| Compound | Case | Method | Remark | Desorption energy of the etch product [eV] |
|---|---|---|---|---|
| BaF₂(111) | reaction Ba(NMe2)* + F* → Ba vacancy + BaF(NMe2)(g) at a top Ba atom (originally bonded to 7 F), 1.48 nm^2 surface supercell | rev-vdW-DF2//r2SCAN+rVV10 | not checked against measurements | 4.95 |
| FeF3(01-12) at its fivefold site | reaction Fe(hfac)2* + F* → Fe vacancy + FeF(hfac)2(g) at a top Fe atom (originally bonded to 5 F), 1.33 nm² cell | HSE06-D3(BJ)//r2SCAN+rVV10 | not checked against measurements; a state may be metastable; crowded by its periodic images | 2.16 |
| HfF₄(100) | reaction Hf(DME)* + 4 F* → Hf vacancy + HfF4(DME)(g) (DME = 1,2-dimethoxyethane) at a top Hf atom (originally bonded to 6 F), 1.52 nm^2 surface supercell | r2SCAN+rVV10 | not checked against measurements | 4.21 |
| Cl-covered monoclinic HfO₂(1̄11), 9.2 Cl atoms/nm² | reaction Hf(CNCH3)* + 4 Cl* → Hf vacancy + HfCl4(CNCH3)(g) at a top Hf atom (originally bonded to 4 O and 3 Cl), 1.31 nm^2 surface supercell | RPBE//r2SCAN+rVV10 | not checked against measurements; includes the strain of a crowded layer; may include a rearrangement of the surface | -0.34 |
| Ni(111) with a single adatom | reaction NiCl2(N2H4)2* → NiCl2(N2H4)2(g) at the added Ni atom (originally bonded to 3 Ni), 1.30 nm^2 surface supercell | RPBE//r2SCAN+rVV10 | not checked against measurements; a state may be metastable; another spin state is close in energy | 0.47 |
| α-AlF3(01-12) at its sixfold site | reaction Al(dmae)3* → Al vacancy + Al(dmae)3(g) (dmae = 2-dimethylaminoethoxide) at a top Al atom (originally bonded to 6 F), 1.92 nm² cell | RPBE//r2SCAN+rVV10 | not checked against measurements; a state may be metastable | 1.23 |
| LaCl₃(101̄0) | reaction La(acnac)* + 2 Cl* → La vacancy + LaCl2(acnac)(g) (acnac = 4-iminopent-2-en-2-olate) at a top La atom (originally bonded to 8 Cl), 1.96 nm^2 surface supercell | HSE06-D3(BJ)//r2SCAN+rVV10 | not checked against measurements | 4.81 |
| MnCl₂(101̄4) | reaction Mn(OH)* + Cl* → Mn vacancy + MnCl(OH)(g) at a top Mn atom (originally bonded to 5 Cl), 1.58 nm^2 surface supercell | RPBE//r2SCAN+rVV10 | not checked against measurements | 1.55 |
| GaF3(01-12) at its fivefold site | reaction GaH3* → Ga vacancy + GaH3(g) at a top Ga atom (originally bonded to 5 F), 2.01 nm² cell | r2SCAN+rVV10 | not checked against measurements; a state may be metastable | 2.53 |
| clean β-Ga₂O₃(010) surface | reaction GaCl3(CH3CN)* + 3 H* (on O) → Ga vacancy holding 3 H + GaCl3(CH3CN)(g) at a top Ga atom (originally bonded to 3 O), 1.37 nm^2 surface supercell | rev-vdW-DF2//r2SCAN+rVV10 | not checked against measurements; a state may be metastable; the surface is metastable, as it has a lower form | 2.59 |
| fluorinated (110)-oriented rutile SnO₂ with a surface fluorine concentration of 9.3 atoms nm⁻² | reaction Sn(NMe2)* + 3 F* → Sn vacancy + SnF3(NMe2)(g) at a top Sn atom (originally bonded to 5 O and 1 F), 1.29 nm^2 surface supercell | HSE06-D3(BJ)//r2SCAN+rVV10 | not checked against measurements; a ligand is more a radical than an anion; electrons also move or pair; its electronic state is in doubt; sensitive to the slab's thickness | 6.01 |
| ScF₃(100) at its fivefold site | reaction Sc(en)* + 3 F* → Sc vacancy + ScF3(en)(g) (en = ethylenediamine) at a top Sc atom (originally bonded to 5 F), 1.62 nm^2 surface supercell | HSE06-D3(BJ)//r2SCAN+rVV10 | not checked against measurements; includes a rearrangement of the surface; the vacancy's form may be peculiar to r2SCAN+rVV10 | 6.16 |
| HfOF₂ (amorphous) | reaction HfI3* + F* → Hf vacancy + HfFI3(g) at a top Hf atom (originally bonded to 6 F), 1.39 nm^2 surface supercell | r2SCAN+rVV10 | not checked against measurements; a state may be metastable; one site of one small amorphous model | 2.49 |
| α-PdCl2(110) | reaction Pd(Me2amd)2* → Pd vacancy + Pd(Me2amd)2(g) (Me2amd = N,N'-dimethylacetamidinate) at a top Pd atom (originally bonded to 4 Cl), 1.55 nm² cell | rev-vdW-DF2//r2SCAN+rVV10 | not checked against measurements | 3.39 |
| bixbyite-structure In₂O₃(111) fluorinated to 3.4 F per nm² | reaction In(en)* + 3 F* → In vacancy + InF3(en)(g) (en = ethylenediamine) at a top In atom (originally bonded to 3 O and 3 F), 1.78 nm^2 surface supercell | r2SCAN+rVV10 | not checked against measurements | 6.00 |
| CuCl(110) | reaction Cu(PMe3)2* + Cl* → Cu vacancy + CuCl(PMe3)2(g) at a top Cu atom (originally bonded to 3 Cl), 1.60 nm^2 surface supercell | rev-vdW-DF2//r2SCAN+rVV10 | not checked against measurements; a state may be metastable; the whole slab distorted, so it may not be the real surface | 1.86 |
| β-ZrF4(100) with one added ZrF4 unit | reaction Zr(HCOO)4* → Zr(HCOO)4(g) at the added Zr atom (originally bonded to 6 F), 1.54 nm² cell | ωB97M-V//r2SCAN+rVV10 | not checked against measurements | 3.78 |
| surface-fluorinated monoclinic HfO₂(1̄11) (F coverage: 18.3 atoms/nm²) | reaction Hf(acac)4* → Hf vacancy + Hf(acac)4(g) at a top Hf atom (originally bonded to 6 F; already out on the surface, 6.3 Å from its lattice site), 1.31 nm² cell of a rebuilt version of the surface | RPBE//r2SCAN+rVV10 | not checked against measurements; a state may be metastable; crowded by its periodic images; the surface has many rebuilt forms, and lower ones may exist; the surface is metastable, as it has a lower form | -1.13 |
| CrF₃(011̄2) at its fivefold site | reaction Cr(hfac)3* → Cr vacancy + Cr(hfac)3(g) at a top Cr atom (originally bonded to 5 F), 1.27 nm^2 surface supercell | RPBE//r2SCAN+rVV10 | not checked against measurements; a state may be metastable; crowded by its periodic images; includes a rearrangement of the surface; its electronic state is in doubt | -2.41 |
| NiF2(110) | reaction Ni(NH3)2* + 2 F* → Ni vacancy + NiF2(NH3)2(g) at a top Ni atom (originally bonded to 5 F), 1.20 nm² cell | HSE06-D3(BJ)//r2SCAN+rVV10 | not checked against measurements; a structure isn't fully relaxed; another spin state is close in energy | 4.72 |
| bare rutile-phase GeO₂(110) slab | reaction Ge(hfac)4* + 4 H* (on O) → Ge vacancy holding 4 H + Ge(hfac)4(g) at a top Ge atom (originally bonded to 5 O), 1.43 nm^2 surface supercell | ωB97M-V//r2SCAN+rVV10 | not checked against measurements; a state may be metastable; crowded by its periodic images; sensitive to the slab's thickness | 2.42 |
| bixbyite-structure Y₂O₃(111) fluorinated to 3.1 F per nm² | reaction Y(HCOO)3* → Y vacancy + Y(HCOO)3(g) at a top Y atom (originally bonded to 3 O and 3 F), 1.94 nm^2 surface supercell | RPBE//r2SCAN+rVV10 | not checked against measurements; a state may be metastable | 4.34 |
| SnF₄(001) | reaction Sn(SCH3)2* + 2 F* → Sn vacancy + SnF2(SCH3)2(g) at a top Sn atom (originally bonded to 6 F), 1.65 nm^2 surface supercell | rev-vdW-DF2//r2SCAN+rVV10 | not checked against measurements; a state may be metastable | 3.05 |
| pristine hexagonal La₂O₃(0001) | reaction LaCl3(PMe3)* + 3 H* (on O) → La vacancy holding 3 H + LaCl3(PMe3)(g) at a top La atom (originally bonded to 6 O), 1.20 nm^2 surface supercell | RPBE//r2SCAN+rVV10 | not checked against measurements; a state may be metastable | 1.56 |
| fluorine-passivated α-Al₂O₃(0001) with 15.3 fluorine atoms per nm² | reaction Al(acnac)3* → Al vacancy + Al(acnac)3(g) (acnac = 4-iminopent-2-en-2-olate) at a top Al atom (originally bonded to 3 O and 3 F), 1.37 nm^2 surface supercell | rev-vdW-DF2//r2SCAN+rVV10 | not checked against measurements; a state may be metastable | 1.58 |
| ZnF2(110) | reaction Zn(en)* + 2 F* → Zn vacancy + ZnF2(en)(g) (en = ethylenediamine) at a top Zn atom (originally bonded to 5 F), 1.65 nm² cell | HSE06-D3(BJ)//r2SCAN+rVV10 | not checked against measurements | 4.86 |
| LiF(100) | reaction Li(NH2)* → Li vacancy + Li(NH2)(g) at a top Li atom (originally bonded to 5 F), 1.18 nm^2 surface supercell | ωB97M-V//r2SCAN+rVV10 | not checked against measurements | 3.43 |
| MgF₂(110) | reaction Mg(en)* + 2 F* → Mg vacancy + MgF2(en)(g) (en = ethylenediamine) at a top Mg atom (originally bonded to 5 F), 1.58 nm^2 surface supercell | HSE06-D3(BJ)//r2SCAN+rVV10 | not checked against measurements | 6.48 |
| β-PbF₂ (111) surface | reaction Pb(Me2amd)2* → Pb vacancy + Pb(Me2amd)2(g) (Me2amd = N,N'-dimethylacetamidinate) at a top Pb atom (originally bonded to 7 F), 1.35 nm^2 surface supercell | ωB97M-V//r2SCAN+rVV10 | not checked against measurements; may include a rearrangement of the surface; the vacancy's form may be peculiar to r2SCAN+rVV10 | 1.95 |
| CoCl₂(101̄4) with a single CoCl₂ unit added | reaction CoBr2* → CoBr2(g) at the added Co atom (originally bonded to 4 Cl), 1.49 nm^2 surface supercell | rev-vdW-DF2//r2SCAN+rVV10 | not checked against measurements; its electronic state is in doubt | 1.44 |
| CdF₂(111) | reaction Cd(py)* + 2 F* → Cd vacancy + CdF2(py)(g) (py = pyridine) at a top Cd atom (originally bonded to 7 F), 1.50 nm^2 surface supercell | RPBE//r2SCAN+rVV10 | not checked against measurements | 2.05 |
| YF₃(010) with a single YF₃ unit added | reaction YCl2* + F* → YFCl2(g) at the added Y atom (originally bonded to 6 F), 1.66 nm^2 surface supercell | rev-vdW-DF2//r2SCAN+rVV10 | not checked against measurements | 2.70 |